Compound & Symmetry & System & Method & Remark & Result \\
\hline
gaseous IrHF3 & - & name: trifluorohydridoiridium & ωB97X-D3(BJ) & - & Hirshfeld charge on the Ir atom 0.59 e; Hirshfeld charge on the H atom 0.05 e; least positive Hirshfeld charge on one F atom -0.23 e; most positive Hirshfeld charge on one F atom -0.21 e; Hirshfeld spin population on the Ir atom 0.75; Hirshfeld spin population on the H atom 0.00 \\
gas-phase dissociative ionization e⁻ + SnEt3Cl → SnEt3 + Cl⁺ + 2 e⁻ & - & - & PBE0-D3(BJ)//ωB97X-D3(BJ) & not checked against measurements & thermochemical threshold energy at 0 K 17.22 eV \\
amorphous Ga2O3 & - & O atom (bonded to 3 Ga at 1.85 to 1.89 Å), no defects, quench #4 & LAK on r²SCAN geometries & such values missed their lab check; a learned potential made the glass & quadrupole coupling C_Q of ¹⁷O 5.22 MHz \\
α-cristobalite SiO2(101) with 4.9 single silanols per nm² & - & adsorbed product of the step O-HfCl3* + MeNH2 → O-HfCl2(NHMe)* + HCl (earlier: HfCl4 binds at O-H and loses Cl as HCl), coverage 0.61 per nm² & r²SCAN on r²SCAN+rVV10 geometries & the product may have lower forms & shift of the vacuum level by the adsorbate (relative to the adsorbate-free surface) 0.12 eV \\
Si(111) whose top-layer Si atoms each carry one H & - & etch step (*Si)GeH2Cl + HF(g) + H2O(g) → *SiH + GeH2ClF(g) + H2O(g) (HF breaking the last Ge-Si back bond, with H2O as the proton's relay), surface area of 1.15 nm² per cell & transition-state theory on ωB97M-V//r²SCAN+rVV10 with a CCSD(T) cluster correction & r2SCAN+rVV10 missed its lab check on barriers & log10 of the rate constant of crossing the barrier in s⁻¹ (from the adsorbed state, 25 °C) -24.8; log10 of the rate constant of crossing the barrier in s⁻¹ (from the adsorbed state, 250 °C) -9.5; log10 of the rate constant of crossing the barrier in s⁻¹ (from the adsorbed state, 600 °C) -1.5 \\
AlSb & F-43m, #216 & C_Al at the (111) intrinsic stacking fault, charge state +1 & r²SCAN (VASP) & not checked against measurements; uncertain by about 0.005 eV from the potential step across the fault & segregation energy (on the site nearest the fault plane, negative if bound, from the side of the polar fault on which the guest's energy is lower) 0.018 eV; segregation energy (on the lowest site near the fault, negative if bound, from the side of the polar fault on which the guest's energy is lower) -0.017 eV \\
CuAu-type In0.5Ga0.5As & - & complex of a missing arsenic atom and a missing indium atom, ordered alloy, lowest-energy configuration for each charge state & DD-r²SCAN & not checked against measurements & lowest principal value of the elastic dipole (positive if it expands the crystal) (charge +1, Fermi level at the valence band top) -3.0 eV; middle principal value of the elastic dipole (positive if it expands the crystal) (charge +1, Fermi level at the valence band top) -2.7 eV; highest principal value of the elastic dipole (positive if it expands the crystal) (charge +1, Fermi level at the valence band top) -0.4 eV \\
Si2N2O & Cmc21 & B on Si's site, charge -1, atom: Si with 1 O at 1.63 Å and 3 N at 1.71 to 1.74 Å, 2.8 Å from the defect & r²SCAN ΔSCF & such values missed their lab check; the frozen core may make Si's shifts 10 to 20% too large & core-level Si 2p binding-energy shift (relative to the perfect crystal) -0.88 eV; initial-state part of the Si 2p shift (relative to the perfect crystal) -0.87 eV; final-state (screening) part of the Si 2p shift (relative to the perfect crystal) -0.01 eV \\
ordered PbZr0.5Ti0.5O3 & R3m, #160 & silicon-for-lead substitution, 3a site, CN = 9 (O), d_avg = 2.77 Å & r²SCAN with HSE06 band edges & such peaks were too low in GaN & emission peak if radiative (hole capture at charge 0) 1.27 eV \\
clean W(110) & - & C atom (in C10H9ClHf; bonded to H, 2 C and Hf; one of 7 alike) of reacted HfCp2Cl2 (split into C10H9ClHf (on W), H (on W) and Cl (on W)), adsorption density 0.88 nm⁻² & r²SCAN ΔSCF on r²SCAN+rVV10 geometries & not checked against measurements; other products may be lower & initial-state part of the C 1s shift (relative to C bonded to H, 2 C and Hf in gaseous HfCp2Cl2, after adding the adsorbate-free surface's work function) 1.35 eV \\
Cu & Fm-3m, #225 & freestanding 0.76-nm-thick (110)-oriented thin film, 6 atomic layers thick, top surface covered by an ordered hydrogen overlayer at 5.5 atoms nm⁻² & RPBE on rescaled r²SCAN geometries & not checked against measurements & adsorption energy per H atom (against ½ H2, negative if bound, without zero-point energy) -0.06 eV \\
MoI3 adsorbed on the (110) facet of tetragonal-phase MoSi2 terminated by molybdenum and silicon & - & - & detailed balance with unit sticking on rev-vdW-DF2 & this method missed its lab check on binding energies & log10 of the desorption rate constant in s⁻¹ (200 °C) -42.2; log10 of the desorption rate constant in s⁻¹ (300 °C) -31.6; log10 of the desorption rate constant in s⁻¹ (400 °C) -24.2 \\
reaction Ir(MeCp)(cod)* + O* → Ir(MeCp)* + cyclo[CH(O)CH2CH2CHCHCH2CH2CH]* on Ir(211) & - & cod: 1,5-cyclooctadiene & RPBE//rev-vdW-DF2 & a much lower path may exist & activation barrier from the separately adsorbed reactants 2.69 eV \\
native oxide of Co metal (wurtzite CoO(0001) model, 5.7 bridging OH groups per nm²) & - & reaction MoOF4 → MoOF3* + F*, A = 1.40 nm² per cell & r²SCAN+rVV10 & other bonds change too & Mo-O distance at the transition state (a bond that the reaction forms) 1.78 Å; F-Co distance at the transition state (a bond that the reaction forms) 2.02 Å; Mo-F distance at the transition state (a bond that the reaction breaks) 2.79 Å; lower bound on the transition state's imaginary frequency 95 cm-1; zero-point correction to the transition-state energy (relative to the separated reactants) 0.02 eV \\
monoclinic HfO2 & - & sodium-for-hafnium substitution, charge state -3 & r²SCAN & - & on-site force constant of Na (softest direction) 5.6 eV/Å²; on-site force constant of Na (intermediate direction) 7.2 eV/Å²; on-site force constant of Na (stiffest direction) 8.0 eV/Å² \\
a-Al2O3 & - & reaction Al-O + CH3OH → Al-OCH3 + H-O of one molecule with one Al-O bond, one bond selected for low ETS, r = 1.73 Å, CN(attacked Al) = 4 O, CN(leaving O) = 3 Al, θ(Al–O–Al) = 127° and 134° relative to the bond & r²SCAN+rVV10 & a learned potential made the glass; other bonds change too; the attacked bond doesn't fully break; includes a lasting rearrangement of the glass & zero-point correction to the transition-state energy (relative to the free gas and the empty glass) 0.04 eV; zero-point correction to the reaction energy (from the free gas and the empty glass) 0.14 eV \\
the aqueous cleavage of the Si-N bond of SiF3-N(SiH3)2 (a cluster model of silicon nitride) by OH⁻ & - & 3 further explicit waters, etchant at 1 mol/L, associative path & LC-ωPBE-D3(BJ)/SMD//B3LYP-D4 & this method missed its lab check; ωB97M-V's Si-N barriers are far below those from measured etch rates & Gibbs energy barrier at 25 °C (largest rise from the reactants or any minimum reached first) 79.2 kJ/mol; log10 of the Eyring rate per bond in s⁻¹ (25 °C, 1 mol/L of etchant) -1.1 \\
the gas-phase ion-pair formation e⁻ + BiCl3 → BiCl2⁺ + Cl⁻ + e⁻ & - & - & B2GP-PLYP-D3(BJ)//ωB97X-D3(BJ) & not checked against measurements & thermochemical threshold energy at 0 K 7.85 eV \\
a free-standing (111) film of 4 cation layers cut from polar orthorhombic (Pca21) Hf0.5Zr0.5O2 & - & polar axis c, Hf and Zr in alternate planes, with 4 H2O taken up on each face and 1 × (H⁺ taken off on the positive face and H⁺ added on the negative face) per 45 Å² cell & r²SCAN+rVV10 & not checked against measurements & spacing between cation layers 1 and 2 (counted from the polarization's positive face) 2.934 Å; spacing between cation layers 2 and 3 (counted from the polarization's positive face) 2.939 Å; spacing between cation layers 3 and 4 (counted from the polarization's positive face) 2.939 Å \\
(2×2)-O/Ru(0001) (0.25 ML, hcp hollow) & - & surface Ru atom (bonded to 9 Ru, and to Cl of the adsorbate; 1.2 Å below the adsorbate-free surface's top heavy atom) beside reacted Cl2 (split into 2 × Cl (on Ru)), adsorption density 0.99 nm⁻² & r²SCAN ΔSCF on r²SCAN+rVV10 geometries & other products may be lower & core-level Ru 3d5/2 binding energy (from the Fermi level, calibrated to one measured line) 279.54 eV; core-level Ru 3d5/2 binding-energy shift (relative to the substrate's own line) -0.45 eV; initial-state part of the Ru 3d5/2 shift (relative to the substrate's own line) -0.37 eV; final-state (screening) part of the Ru 3d5/2 shift (relative to the substrate's own line) -0.08 eV \\
individual Ru atom on a free-standing 1H-TaS2 membrane with a single-atom Ta vacancy & - & as adsorbed & rev-vdW-DF2 & the same calculation in r2SCAN+rVV10 missed its lab check & distance from the sheet's mid-plane 0.00 Å \\
free-standing Janus WSSe ML (2H) containing P at one S site & - & - & HSE06 & not checked against measurements & formation energy when neutral (from black P and α-S) 2.04 eV \\
4H-SiC & P6_3mc, #186 & chromium-for-silicon substitution, 4H polytype, 1×10²⁰ cm⁻³ neutral defects on hexagonal Si sites, 2 unpaired electrons each & HSE06 (partly with r²SCAN force constants) + T-matrix and Boltzmann transport & the same calculation in r2SCAN missed its lab check; leaves out scattering by the defect's spin or reorientation; from a small supercell, whose images affect the defect strongly & mean phonon-defect scattering rate from the mass change alone (2 THz) 0.056 ns⁻¹; mean phonon-defect scattering rate from the mass change alone (3 THz) 0.32 ns⁻¹; mean phonon-defect scattering rate from the mass change alone (4 THz) 1.3 ns⁻¹; mean phonon-defect scattering rate from the mass change alone (6 THz) 14 ns⁻¹; mean phonon-defect scattering rate from the mass change alone (8 THz) 80 ns⁻¹; mean phonon-defect scattering rate from the mass change alone (12 THz) 42 ns⁻¹ \\
aqueous Si-O scission with HF as the etching species (SiF3-OSi(OH)2F cluster for SiO2) & - & 3 extra explicit H2O, [etchant] = 1 M, associative pathway & PBE0-D3(BJ)/SMD//B3LYP-D4 & this method missed its lab check & Gibbs energy of the reactant complex relative to the separated reactants (25 °C) 14.6 kJ/mol; Gibbs energy of the first transition state relative to the separated reactants (Si-F forms and H transfer, 25 °C) 21.4 kJ/mol; Gibbs energy of the first intermediate relative to the separated reactants (adduct, 25 °C) -6.7 kJ/mol; Gibbs energy of the second transition state relative to the separated reactants (Si-O forms and H transfer, 25 °C) 18.8 kJ/mol; Gibbs energy of the second intermediate relative to the separated reactants (adduct, 25 °C) 12.1 kJ/mol; Gibbs energy of the third intermediate relative to the separated reactants (adduct, 25 °C) 6.3 kJ/mol \\
extra Zn atom in organosilicate glass (SiCOH) with CH2 as a quarter of its bridges & - & charge q = +1, EF − E_VBM = Eg/2, mean of the per-cell minimum-energy sites & r²SCAN+rVV10 on r²SCAN geometries & not checked against measurements; the glass is a bond-switching model & solution energy (against bulk Zn) 2.63 eV; solution energy (against a free Zn atom) 0.95 eV \\
FSG dielectric (SiOF) with [F] = 7 at.% (Si36F8O68) & - & reaction Si-F + H2O → Si-OH + HF of one molecule with one Si-F bond, cleavage of one 1.58 Å bond chosen for a low-lying product, between an attacked Si bonded to 1 F and 3 O and a leaving F bonded to 1 Si & r²SCAN on r²SCAN+rVV10 geometries & barely checked against measurements; the glass is a bond-switching model; probably about 0.2 eV too low, to judge by coupled cluster on molecules & transition-state energy (relative to the free gas and the empty glass) 1.15 eV; activation barrier (from the molecule's lowest state beside the bond) 1.54 eV \\
α-GaN & - & nickel-for-gallium substitution, defect charge 0, electron spin 3/2, point symmetry close to C_3v & PBEsol on HSE06 geometries & - & net spin on all the Ga atoms 0.10 electrons; net spin on all the N atoms 1.19 electrons; net spin on all the Ni atoms 1.70 electrons \\
reaction Si2Cl6* → 2 SiCl3* on Si-terminated NbSi2(10-12) precovered with 3.9 CH3O per nm² & - & in-plane cell area 1.53 nm² & RPBE//rev-vdW-DF2 & the surface itself rearranges; the layer rearranges into a higher form than its reference, and a lower one may exist; the clean surface's value is doubtful; only an estimate, as no saddle converged; it binds differently on the clean surface & energy of the transition state less that on the clean surface, both relative to the gas 1.55 eV \\
BCl3 adsorbed on the hydroxylated bixbyite Y2O3 (111) surface (3.1 bridging OH nm⁻²) & - & 0.52 intact molecules per nm² & r²SCAN+rVV10 & - & shortest bond from adsorbate Cl to surface Y 2.82 Å; shortest bond from adsorbate B to surface O 1.37 Å; shortest hydrogen bond (O-H···Cl, from the surface's H to the acceptor) 2.38 Å; largest change in B-Cl bond length on adsorption 0.310 Å \\
amorphous In-Ga-Zn oxide (In:Ga:Zn = 1:1:4) & - & O atom (bonded to 1 In and 3 Zn; 3.81 Å from the defect) at an O vacancy (charge 0; the missing O was bonded to 4 Zn; nearest metals Zn at 1.7 Å, Zn at 1.9 Å, Zn at 1.9 Å, Zn at 3.0 Å and In at 3.4 Å) & r²SCAN & not checked against measurements; a learned potential made the glass; with the core hole its sign may differ & initial-state O 1s binding-energy shift (relative to its element's mean in the defect-free film) 0.06 eV; initial-state O 1s binding-energy shift (relative to the same atom without the defect) -0.11 eV \\
amorphous In-Ga-Zn-O (In:Ga:Zn = 3:1:2) & - & O atom (bonded to 2 In and 2 Ga; to 2 In and 1 Ga without the defect; 2.67 Å from the defect) at interstitial H (charge -1; as a hydroxyl; nearest metals Ga at 2.4 Å, In at 2.6 Å, Zn at 2.7 Å, In at 2.7 Å and In at 2.9 Å) & HSE06 on r²SCAN geometries & such values missed their lab check; a learned potential made the glass; metals trap two of the electrons, and in HSE06 such forms are almost never as stable as charge +1; includes a lasting rearrangement of the glass; the sign means little, as η is near 1 & quadrupole coupling C_Q of ¹⁷O 3.29 MHz \\
otherwise clean Si(001)-(2×1) with a Ge top layer & - & reaction SiHCl2* → SiCl2* + H* (decomposition of an adsorbed fragment; the group's H moves to a surface Ge atom that is two bonds from its site, and its Si atom bonds to a surface Ge atom that is three or more bonds from its site) at the two atoms of one dimer (Ge-SiHCl2 and Ge-H), A = 2.36 nm² per surface cell & transition-state theory on RPBE//r²SCAN+rVV10 & r2SCAN+rVV10 missed its lab check on barriers; a bare dimer is flat rather than buckled in some state; a lower path may exist; a spin crossing wasn't calculated; its electronic state is in doubt & log10 of the rate constant of crossing the barrier in s⁻¹ (400 °C) 0.2; log10 of the rate constant of crossing the barrier in s⁻¹ (600 °C) 3.1; log10 of the rate constant of crossing the barrier in s⁻¹ (800 °C) 4.9; log10 of the rate constant of crossing the barrier in s⁻¹ (1000 °C) 6.1 \\